Calculated properties

1. SnGe (tin germanide) [I-4m2, No. 119], uniaxially strained by +1.2% along [110]: PET-OMAD-S (machine-learned potential) strain energy per atom 0.717 meV per atom, uniaxial normal stress (compression negative) 0.846 GPa
2. BaSrZrTiO6 [Pmmm, No. 47], uniaxially strained by -0.8% along [010]: rigid-ion Morse (force field) strain energy per atom 0.699 meV per atom, uniaxial normal stress (compression negative) -2.086 GPa
3. Ti4Co7Ge6 [Im-3m], +2% uniaxial strain along [111]: RPBE strain energy per atom 3.837 meV per atom, uniaxial normal stress (compression negative) 4.819 GPa
4. NaLaZr2O6 (sodium lanthanum zirconium oxide) [Imm2, No. 44], +3.6% shear deformation between [010] and [001]: PBE strain energy per atom 3.684 meV per atom, τ 2.360 GPa
5. Mg2SSe [P-4m2], +3.6% biaxial strain in the (001) plane, other dimensions held: PET-OMat-S (machine-learned potential) strain energy per atom 19.94 meV per atom, average in-plane stress (tensile positive) 3.300 GPa
6. Sn3Si5 (tin silicide) [C2/c, No. 15], uniaxially strained by -3.6% along [100]: GFN1-xTB (tight binding) strain energy per atom 9.788 meV per atom, uniaxial normal stress (compression negative) -3.410 GPa
7. Cs2AgSbI6 [P4/mmm, No. 123], (100)-plane biaxial strain: +3.6%, cell clamped out of plane: WC (remark: doubtful) strain energy per atom 13.68 meV per atom
8. In2GeSiO7 [Cm, No. 8], -0.75% (100) biaxial strain: MACE-MPA-0 (machine-learned potential) strain energy per atom 0.877 meV per atom, average in-plane stress (tensile positive) -1.452 GPa
9. β-MnO2 [P42/mnm, No. 136], -0.5% (001) biaxial strain: PET-OMat-S (machine-learned potential) strain energy per atom 0.514 meV per atom, average in-plane stress (tensile positive) -1.690 GPa
10. Ti6VC2N5 [R3m, No. 160], (0001)-plane biaxial strain: +1.5%, cell clamped out of plane: PET-OMat-S (machine-learned potential) strain energy per atom 8.124 meV per atom, average in-plane stress (tensile positive) 8.634 GPa
11. cuprite Cu2O, uniaxially strained by +1.5% along [001]: rigid-ion Morse (force field) strain energy per atom -0.112 meV per atom, uniaxial normal stress (compression negative) -0.187 GPa
12. Pt2AuAg [P2/m], -0.75% biaxial strain in the (001) plane: PET-OMat-S (machine-learned potential) strain energy per atom 1.772 meV per atom, average in-plane stress (tensile positive) -2.346 GPa
13. TiNbO4 [Cmmm], +2.25% shear strain between [010] and [001]: PET-MAD-S 1.6 (machine-learned potential) strain energy per atom 1.825 meV per atom, τ 2.396 GPa
14. RbGaH4 (rubidium gallium hydride) [I-4m2, No. 119], +1.5% shear deformation between [001] and [110]: MACE-MPA-0 (machine-learned potential) strain energy per atom -0.347 meV per atom, τ -0.345 GPa
15. ZrMoSe4 (zirconium molybdenum selenide), 2D form, in-plane uniaxial ε = +0.5%, ⊥ shortest lattice translation: PET-OMAD-S (machine-learned potential) strain energy per atom 0.165 meV per atom, σ_2D (uniaxial, tensile positive) 0.306 N/m
16. HfZrNb2O8 [P-4m2], +2% biaxial strain in the (001) plane, other dimensions held: PET-MAD-S 1.6 (machine-learned potential) strain energy per atom 16.19 meV per atom, average in-plane stress (tensile positive) 11.66 GPa
17. GeSb2Se4, 2D form, in-plane uniaxial ε = +1%, ⊥ shortest lattice translation: rev-vdW-DF2 strain energy per atom 0.502 meV per atom, σ_2D (uniaxial, tensile positive) 0.785 N/m
18. Ti2Pt2GeSi [P-4m2, No. 115], -0.75% (001) biaxial strain: PET-OMat-S (machine-learned potential) strain energy per atom 1.172 meV per atom, average in-plane stress (tensile positive) -1.432 GPa
19. Hg4Zn2Se3Te3 [Pm, No. 6], +2% (100) biaxial strain: Stillinger-Weber (force field) strain energy per atom 5.360 meV per atom, average in-plane stress (tensile positive) 1.479 GPa
20. ZrS3 (zirconium sulfide) [P21/m, No. 11], (001)-plane biaxial strain: +2%, cell clamped out of plane: rVV10 strain energy per atom 7.529 meV per atom, average in-plane stress (tensile positive) 2.692 GPa
21. SnSi5 [P3m1], +1.2% shear strain between [0001] and [11-20]: rSCAN strain energy per atom 0.514 meV per atom, τ 0.616 GPa
22. Cd2HgZnS4 (cadmium mercury zinc sulfide) [P3m1, No. 156], uniaxially strained by -3% along [11-20]: SevenNet-l3i5 (machine-learned potential) strain energy per atom 3.112 meV per atom, uniaxial normal stress (compression negative) -1.345 GPa
23. Pb2CdAs2 (lead cadmium arsenide) [Cmc21, No. 36], +4.5% shear deformation between [100] and [001]: PET-OMat-S (machine-learned potential) strain energy per atom 2.495 meV per atom, τ 0.595 GPa
24. SnO (tin oxide) [Pmn21, No. 31], -1.2% (010) biaxial strain: rVV10 strain energy per atom 1.284 meV per atom, average in-plane stress (tensile positive) -0.894 GPa